First-principles data

| Formula | Symmetry | Method | Result |
|---|---|---|---|
| Nb3HfB4 | Pmm2 | r2SCAN meta-GGA | mean Bader basin volume (Hf) 12.6 Å³; mean Bader basin volume (Nb) 13.5 Å³; mean Bader basin volume (B) 10.2 Å³ |
| SnInCaSr | F-43m | r2SCAN meta-GGA | mean Bader basin volume (Sr) 20.6 Å³; mean Bader basin volume (Ca) 16.2 Å³; mean Bader basin volume (In) 40.5 Å³; mean Bader basin volume (Sn) 46.0 Å³ |
| Bi3Y6Sb2Te | C2/m | r2SCAN+rVV10 | mean Bader basin volume (Y) 17.2 Å³; mean Bader basin volume (Bi) 44.0 Å³; mean Bader basin volume (Sb) 43.1 Å³; mean Bader basin volume (Te) 42.0 Å³ |
| ordered Ba0.25Sr0.75TiO3 | I4mm | r2SCAN meta-GGA | mean Bader basin volume (Ba) 19.9 Å³; mean Bader basin volume (Sr) 15.7 Å³; mean Bader basin volume (Ti) 6.8 Å³; mean Bader basin volume (O) 12.5 Å³ |
| AgRhCa3 | Fmmm | r2SCAN meta-GGA | mean Bader basin volume (Ca) 16.3 Å³; mean Bader basin volume (Rh) 38.5 Å³; mean Bader basin volume (Ag) 41.8 Å³ |
| Ir4ZrHf2Mg | R-3m | r2SCAN meta-GGA | mean Bader basin volume (Mg) 5.2 Å³; mean Bader basin volume (Hf) 12.3 Å³; mean Bader basin volume (Zr) 11.7 Å³; mean Bader basin volume (Ir) 23.7 Å³ |
| MnCeRbS3 | Cmcm | r2SCAN+rVV10 | mean Bader basin volume (Rb) 28.5 Å³; mean Bader basin volume (Ce) 20.2 Å³; mean Bader basin volume (Mn) 13.5 Å³; mean Bader basin volume (S) 34.4 Å³ |
| Ag3Mg5 | I4/mmm | r2SCAN meta-GGA | mean Bader basin volume (Mg) 8.0 Å³; mean Bader basin volume (Ag) 37.0 Å³ |